Computed values

With DFT-r2SCAN, we obtain for the CaAgZn(20$\bar{1}$) surface (C2/m) a surface formation energy of 0.70 J/m2.

Calculations on the V$_{6}$MnGa(0001) surface (R$\bar{3}$m) with DFT-r2SCAN yield a surface formation energy of 2.48 J/m2.

With DFT-r2SCAN, we obtain for the (11-3) surface of SrPd3Bi2 (C2/m) a surface formation energy of 0.72 J/m2.

Calculations on the LiCd$_{2}$InTe$_{4}$(001) surface (I$\bar{4}$2m) with r2SCAN+rVV10 yield a surface formation energy of 0.46 J/m2.

With DFT-r2SCAN, we obtain for the (10-11) surface of MgNi6Si4 (P-6m2) (no spin) a surface formation energy of 1.60 J/m2.

With DFT-r2SCAN, we obtain for the (111) facet of CeRu2CP (Cmcm) a surface formation energy of 1.74 J/m2.

Calculations on the Bi$_{8}$In$_{4}$Nb$_{3}$TcO$_{28}$(011) surface (P1) with DFT-r2SCAN (remark: may be polar) yield a surface formation energy of 0.67 J/m2.

Calculations on the BaMgO$_{2}$(10$\bar{1}$2) surface (P3$_{1}$21) with DFT-r2SCAN yield a surface formation energy of 1.10 J/m2.

Calculations on the Pd$_{13}$Sn$_{2}$(120) surface (P$\bar{1}$) with RPBE yield a surface formation energy of 1.01 J/m2.

Calculations on the (0001) surface of PrMg2Ni9 (R-3m) with DFT-r2SCAN yield a surface formation energy of 1.88 J/m2.

Calculations on the Gd$_{3}$CoAl$_{3}$Si$_{2}$(11$\bar{2}$1) surface (P$\bar{6}$2m) with DFT-r2SCAN yield a surface formation energy of 1.39 J/m2.

With DFT-r2SCAN, we obtain for the (112) surface of Ti3MnB4 (Pmmm) a surface formation energy of 2.98 J/m2.